Within ωB97M-V//ωB97X-D3(BJ), RuCl₃(OH)⁻(g) → RuCl₃⁻(g) + OH(g) (remark: not checked against measurements) is found to have an energy change on dissociation at 0 K of 2.68 eV.
Within scalar-relativistic Hartree-Fock, an isolated pair of neutral Sn and Au atoms (lowest electronic state found, head-on collision, by centre-of-mass energy) (remark: not checked against measurements) is found to have a minimum internuclear distance at a collision energy of 1000 eV of 0.764 Å and a minimum internuclear distance at a collision energy of 3000 eV of 0.562 Å.
Within DFT (PBEsol), Ni substituting for Si at the Σ11 (113)[1-10] symmetric tilt grain boundary in fluorite CoSi2 (1.07 solute atoms per nm²) (remark: not checked against measurements) is found to have a segregation energy from the same sort of site in bulk CoSi₂ (negative if bound) at the most stable site of -1.42 eV.
Within ωB97M-V without VV10//ωB97X-D3(BJ), gaseous SnBr3 (name: tin tribromide) (remark: not checked against measurements) is found to have an isotropic static electronic polarizability of 16.6 Å³.
The reaction Ru(dmbd)(CO)3 → Ru(dmbd)(CO)2* + CO (Ru(dmbd)(CO)3 = tricarbonyl(2,3-dimethylbutadiene)ruthenium) on H-passivated Si(100)-2×1 with each dimer atom bonded to one H (supercell area 1.18 nm², p_gas = 10 Pa) was studied in transition-state theory on ωB97M-V//r2SCAN+rVV10 (remark: r2SCAN+rVV10 missed its lab check on sticking probabilities; with estimated vibrations), where its log10 of the net rate per site in s⁻¹ at 150 °C, ignoring competing reactions equals -11.2, its log10 of the net rate per site in s⁻¹ at 250 °C, ignoring competing reactions equals -9.1, its log10 of the net rate per site in s⁻¹ at 350 °C, ignoring competing reactions equals -7.6 and its log10 of the net rate per site in s⁻¹ at 450 °C, ignoring competing reactions equals -6.5.
Within HSE06 hybrid DFT, Nᵢ in beta-Si₃N₄ (Q = 0, S = 1/2, point group ~Cs) is found to have a sum of N atomic spin populations of 0.94 electrons and a sum of Si atomic spin populations of 0.06 electrons.
Bᵢ in zinc-blende BN (charge +2, spin 1/2, about C3v symmetry, nucleus: N with 4 B at 1.57 Å, 2.26 Å from the atom with the most spin) was studied in HSE06 hybrid DFT (remark: this charge is never the stable one), where its nitrogen-14 hyperfine interaction tensor eigenvalue closest to zero equals 16.6 MHz, its intermediate-magnitude principal value of the ¹⁴N hyperfine tensor equals 16.6 MHz, its principal ¹⁴N hyperfine coupling constant of largest magnitude equals 18.0 MHz and its core-polarization correction to the ¹⁴N Fermi-contact hyperfine coupling equals 0.17 MHz.
a substitutional chlorine impurity (Cl_O) in an amorphous oxide of In and Zn in the atomic ratio 5:1 (O position with first-shell In at 2.04, 2.11, 2.15 Å in the undefected host, EF at the CB minimum, (1/2)Cl₂ and (1/2)O₂ as energy references) was studied in r2SCAN meta-GGA (remark: a learned potential made the glass; not checked against measurements; one site in one model; in a larger cell the conduction band may take its electrons; includes a lasting rearrangement of the glass), where its E_f (q = -1) equals 4.27 eV.
Nᵢ in monoclinic ZrHfO₄ (Pc, monoclinic) (polar orthorhombic phase, Hf and Zr in alternate (001) planes, charge 0, spin 1/2, about C1 symmetry, nucleus: Zr with 7 O at 2.02 to 2.25 Å and 1 N at 2.89 Å, 2.89 Å from the atom with the most spin) was studied in DD-PBE0 on HSE06 geometries (remark: the isotropic part lacks core polarization), where its ⁹¹Zr anisotropic hyperfine coupling constant b (A∥ = a + 2b) equals -1.74 MHz.
Hf_Ga in rhombohedral GaInZnO₄ (R3m, rhombohedral) (ordered cell, q = +1, no phonon-electron scattering, n_def = 1e20 cm⁻³, isotropic average) was studied in HSE06 (partly with r2SCAN force constants) + T-matrix and Boltzmann transport (remark: the same calculation in r2SCAN missed its lab check on dopants that give free carriers; the defect's scattering is probably a little low; the real, disordered material conducts heat much less well), where its phononic thermal conductivity kph at 200 K equals 34.7 W m⁻¹ K⁻¹, its phononic thermal conductivity kph at 400 K equals 15.7 W m⁻¹ K⁻¹ and its phononic thermal conductivity kph at 600 K equals 10.2 W m⁻¹ K⁻¹.
Ni_In in bixbyite In₂O₃ (Ia3̄, cubic) (at the In site with 6 O neighbors (average distance 2.18 Å), spin moment 0 μB in the +1 charge state and 1 μB in the 0 charge state) was studied in r2SCAN meta-GGA (remark: this method missed its lab check), where its trap level Et − Ev (1+/0) equals 0.95 eV and its trap depth Ec − Et (1+/0) equals 0.72 eV.
the reactant complex of the gas-phase protolysis Al(N(CH3)2)3 + HCOOH → Al(N(CH3)2)2(HCOO) + HN(CH3)2 (in the singlet electronic state) was studied in PW6B95-D3(BJ)//ωB97X-D3(BJ) (remark: not checked against measurements), where its relative enthalpy ΔH at 298 K (isolated reactants taken as zero) equals -29.5 kJ/mol.
Within LAK on r2SCAN geometries, an O atom (bonded to 2 In and 2 Zn; 2.83 Å from the defect) at interstitial H (charge -1; as H on metal; nearest metals Zn at 1.7 Å, Ga at 1.7 Å, Zn at 2.3 Å, Zn at 2.7 Å and Ga at 3.1 Å) in In-Ga-Zn oxide (amorphous, 4:1:1 metal atomic ratio) (remark: such values missed their lab check; a learned potential made the glass; usually not the lowest form at this charge) is found to have a nuclear quadrupole coupling constant C_Q of ¹⁷O of -1.90 MHz.
Within B2GP-PLYP-D3(BJ)//ωB97X-D3(BJ), gaseous Ir(EtCp)⁻ (quartet, anion of: (ethylcyclopentadienyl)iridium) is found to have an E_elec(S = 1/2) − E_elec(S = 3/2) of 0.59 eV.
the (010) 180° DW in polar Pca21-phase Hf₀.₂₅₀Zr₀.₇₅₀O₂ (tetragonal order parameter reversed, polar layers in phase, local symmetry Pbca, one randomly generated arrangement with 168 sites) was studied in r2SCAN+rVV10, where its mean Zr bond length in the bulk-like region of a domain equals 2.159 Å, its mean Hf bond length in the bulk-like region of a domain equals 2.146 Å, its mean bond distance around Zr atoms at the domain wall equals 2.157 Å and its mean bond distance around Hf atoms at the domain wall equals 2.144 Å.
Co(0001) with adsorbed AsH₃ and no other surface species or termination layer (intact molecule, surface coverage 1.19 nm^-2) was studied in r2SCAN+rVV10 (remark: this method missed its lab check; at best metastable, as a reacted form is lower in r2SCAN+rVV10), where its adsorption energy (negative if bound) equals -1.07 eV.